| formula | space group | functional | enthalpy of formation [eV per atom] |
|---|---|---|---|
| KPO2F2 | Pnma | DFT-HSE06 | -2.6 |